First-principles data

Compound & Symmetry & Functional & Mean energy of a set of vacancies [eV] \\
\hline
Fe3Ni4Ga & I4/mmm & r2SCAN & 1.47 \\
hexagonal Gd5Bi3 intermetallic & P63/mcm & r²SCAN+rVV10 & 1.06 \\
cubic Laves phase CaIr2 & - & r2SCAN & 1.87 \\
orthorhombic LaIn4 intermetallic & Imma & r2SCAN & 0.67 \\
tetragonal rhodium copper antimonide Rh2CuSb & I4/mmm & r²SCAN+rVV10 & 1.03 \\
YFe2Ge2 & I4/mmm & r2SCAN & 1.79 \\
tetragonal ZrAgIn2 intermetallic & P4/mmm & r2SCAN & 1.39 \\
Pt2Ag3 & R-3m & r2SCAN & 0.81 \\
cubic Mg3Ta2Al18 intermetallic & Fd-3m & r2SCAN & 0.91 \\
orthorhombic TmCuGa intermetallic & Imm2 & r2SCAN & 1.83 \\
tetragonal praseodymium silicide Pr5Si4 & P41212 & r2SCAN & 1.14 \\
cubic TiRh7 intermetallic & Fm-3m & r2SCAN & 2.06 \\